Simulation summary

With r2SCAN-D4/SMD//B3LYP-D4, we obtain for the aqueous cleavage of the Mo-O bond of MoO2(OH)-OMoO2OH (a cluster model of MoO3) by acid hydrolysis with H3O⁺ (3 further explicit waters, etchant at 1 mol/L, hydrolysis) (remark: this method missed its lab check; the metal has fewer neighbors than in many solids, so may react far more easily than its film; the metal may hold too few waters; ωB97M-V's barriers on metals are below measured ones; forms with a further bridge, which can be much lower, were left out) a Gibbs free energy of activation ΔG‡ at 25 °C for the greatest climb from the reactants or any previously reached minimum of 54.8 kJ/mol and a log10(k_Eyring/s⁻¹) per bond at 25 °C with 1 mol/L etchant of 3.2.

With LC-ωPBE-D3(BJ)/SMD//B3LYP-D4, we obtain for the aqueous oxidation of the Ga-As bond of Ga(OH)2(H2O)-AsH2 (a cluster model of GaAs) by HO2⁻ (3 further explicit waters, etchant at 1 mol/L, an alternative to the lowest path found, multistep oxidation) (remark: this method missed its lab check; the metal has fewer neighbors than in many solids, so may react far more easily than its film; the metal may hold too few waters; ωB97M-V's barriers on metals are below measured ones) a Gibbs free energy of activation ΔG‡ at 25 °C for the greatest climb from the reactants or any previously reached minimum of 133.6 kJ/mol.

With r2SCAN-D4/SMD//B3LYP-D4, we obtain for the aqueous cleavage of the W-O bond of WO2(OH)-OWO2OH (a cluster model of WO3) by HCl (3 further explicit waters, etchant at 1 mol/L, its parts already together, a path on which the metal first binds the new group) (remark: this method missed its lab check; the metal has fewer neighbors than in many solids, so may react far more easily than its film; the metal may hold too few waters; ωB97M-V's barriers on metals are below measured ones; forms with a further bridge, which can be much lower, were left out) a Gibbs free energy of activation ΔG‡ at 25 °C for the greatest climb from the reactants or any previously reached minimum of 46.8 kJ/mol and a lg(k/s⁻¹) per bond from Eyring theory at 25 °C and c(preassociated etchant) = 1 mol/L of 4.6.

Calculations on the NH₃-promoted aqueous hydrolysis of the Si-Si bond of Si(SiH₃)₃-SiH₃ (Si cluster model) (extra explicit waters: 3, etchant: 1 M, mechanism: associative) with ωB97M-V/SMD//B3LYP-D4 (remark: this method missed its lab check) yield a Gibbs free energy of activation ΔG‡ at 25 °C for the greatest climb from the reactants or any previously reached minimum of 110.5 kJ/mol, a log10(k_Eyring/s⁻¹) per bond at 25 °C with 1 mol/L etchant of -6.6 and a log_10 of the per-bond second-order Eyring rate constant (M⁻¹ s⁻¹) at 25 °C in the dilute limit of -6.6.

Calculations on the aqueous cleavage of the Al-N bond of Al(OH)2(H2O)-NHAl(OH)2(H2O) (a cluster model of AlN) by HBr (3 further explicit waters, etchant at 1 mol/L, its parts already together, an alternative to the lowest path found, direct path with no adduct) with PBE0-D3(BJ)/SMD//B3LYP-D4 (remark: this method missed its lab check; the metal has fewer neighbors than in many solids, so may react far more easily than its film; the metal may hold too few waters; ωB97M-V's barriers on metals are below measured ones; forms with a further bridge, which can be much lower, were left out) yield a Gibbs free energy of activation ΔG‡ at 25 °C for the greatest climb from the reactants or any previously reached minimum of 69.1 kJ/mol.

Calculations on the breaking of the Si-O bond in a cluster model of SiO₂, Si(OSiH₃)₂(OCH₃)-OSiH₃, on reaction with H₃PO₄ in the aqueous phase (plus 3 explicit H2O, etchant conc. 1 M, proceeding associatively on a path other than the lowest found) with PBE0-D3(BJ)/SMD//B3LYP-D4 (remark: this method missed its lab check) yield a Gibbs free energy of activation ΔG‡ at 25 °C for the greatest climb from the reactants or any previously reached minimum of 75.5 kJ/mol.

Calculations on the aqueous cleavage of the Ge-O bond of Ge(GeH3)(OH)2-OGeH3 (a cluster model of germanium's native oxide) by acid hydrolysis with H3O⁺ (3 further explicit waters, etchant at 1 mol/L, associative path) with LC-ωPBE-D3(BJ)/SMD//B3LYP-D4 (remark: this method missed its lab check; probably too high, as the hydronium must stay beside the bond) yield a Gibbs free energy of activation ΔG‡ at 25 °C for the greatest climb from the reactants or any previously reached minimum of 46.8 kJ/mol and a log10(k_Eyring/s⁻¹) per bond at 25 °C with 1 mol/L etchant of 4.6.

With PBE0-D3(BJ)/SMD//B3LYP-D4, we obtain for the Ti-O hydrolysis step in acidic wet etching of TiO₂ (modeled by the Ti(OH)₃-OTi(OH)₃ cluster) with aqueous H₃O⁺ (1 extra explicit H2O, 1 M etchant, hydrolysis) (remark: this method missed its lab check; the metal has fewer neighbors than in many solids, so may react far more easily than its film; the metal may hold too few waters; with so few waters the barrier may be far off; ωB97M-V's barriers on metals are below measured ones; forms with a further bridge, which can be much lower, were left out) a Gibbs free energy of activation ΔG‡ at 25 °C for the greatest climb from the reactants or any previously reached minimum of 51.0 kJ/mol and a log10(k_Eyring/s⁻¹) per bond at 25 °C with 1 mol/L etchant of 3.9.

With r2SCAN-D4/SMD//B3LYP-D4, we obtain for the aqueous cleavage of the Si-C bond of Si(OH)2F-CH3 (a cluster model of a low-k organosilicate) by water (helped by ethylenediamine) (3 further explicit waters, etchant at 1 mol/L, associative path) (remark: this method missed its lab check) a Gibbs free energy of activation ΔG‡ at 25 °C for the greatest climb from the reactants or any previously reached minimum of 121.5 kJ/mol and a log10(k_Eyring/s⁻¹) per bond at 25 °C with 1 mol/L etchant of -8.5.

Calculations on Si–Si bond cleavage by water in the Si cluster model Si(SiH₃)F₂-SiH₃ in the aqueous phase (no extra explicit waters, [etchant] = 1 mol/L, direct path with no adduct formed) with ωB97M-V/SMD//B3LYP-D4 (remark: this method missed its lab check) yield a Gibbs free energy of activation ΔG‡ at 25 °C for the greatest climb from the reactants or any previously reached minimum of 137.8 kJ/mol and a log10 of the per-bond transition state theory rate in s⁻¹ at 25 °C in pure H2O of -11.3.

With r2SCAN-D4/SMD//B3LYP-D4, we obtain for the Si(GeH₃)₃-GeH₃ + OH⁻ + N(CH₃)₄⁺ reaction (aqueous, Si-Ge cleavage, SiGe cluster model) (1 M pre-complexed etchant, +3 explicit H2O, associative route) (remark: this method missed its lab check; ωB97M-V's barriers for Ge and SiGe are far above those from measured etch rates) a Gibbs free energy of activation ΔG‡ at 25 °C for the greatest climb from the reactants or any previously reached minimum of 59.9 kJ/mol and a lg(k/s⁻¹) per bond from Eyring theory at 25 °C and c(preassociated etchant) = 1 mol/L of 2.3.

With PBE0-D3(BJ)/SMD//B3LYP-D4, we obtain for Si–O bond cleavage in Si(OSiH₃)₂(OH)-OH (a cluster model of SiO₂) by H₃PO₄ together with H₃O⁺ in aqueous solution (1 M pre-complexed etchant, +3 explicit H2O, associative route, alternative to the lowest route found) (remark: this method missed its lab check) a Gibbs free energy of activation ΔG‡ at 25 °C for the greatest climb from the reactants or any previously reached minimum of 64.9 kJ/mol.

Calculations on the oxidation of the Ge-Ge bond in the GeH₂(OH)-GeH₃ cluster (a model for germanium) by H₂O₂ in the presence of HCl in aqueous medium (3 more explicit waters, c(etchant) = 1 mol/L, etchant preassembled, oxidation in multiple steps) with ωB97M-V/SMD//B3LYP-D4 (remark: this method missed its lab check; probably too high, as this functional overestimates saddles with a long O-O bond; ωB97M-V's barriers for Ge and SiGe are far above those from measured etch rates) yield a maximum Gibbs energy rise from the reactants or any on- or off-path minimum to a later transition state at 25 °C of 113.3 kJ/mol and a lg(k/s⁻¹) per bond from Eyring theory at 25 °C and c(preassociated etchant) = 1 mol/L of -7.1.

Calculations on Ge-Ge bond cleavage by HF in the germanium cluster model Ge(OH)F₂-GeH₃ in water (plus 3 explicit H2O, etchant conc. 1 M, proceeding associatively on a path other than the lowest found) with LC-ωPBE-D3(BJ)/SMD//B3LYP-D4 (remark: this method missed its lab check; ωB97M-V's barriers for Ge and SiGe are far above those from measured etch rates) yield a Gibbs free energy of activation ΔG‡ at 25 °C for the greatest climb from the reactants or any previously reached minimum of 206.6 kJ/mol.

With ωB97M-V/SMD//B3LYP-D4, we obtain for the reaction Si(OH)₃-OH + F⁻ (Si–O cleavage, aq) (plus 6 explicit H2O, etchant conc. 1 M, proceeding associatively on a path other than the lowest found) (remark: this method missed its lab check) a Gibbs free energy of activation ΔG‡ at 25 °C for the greatest climb from the reactants or any previously reached minimum of 68.7 kJ/mol.

With ωB97M-V/C-PCM//B3LYP-D4, we obtain for the aqueous cleavage of the Ge-O bond of Ge(OH)3-OGe(OH)3 (a cluster model of GeO2) by F⁻ (4 further explicit waters, etchant at 1 mol/L, an alternative to the lowest path found, associative path) (remark: this method missed its lab check) a Gibbs free energy of activation ΔG‡ at 25 °C for the greatest climb from the reactants or any previously reached minimum of 69.0 kJ/mol.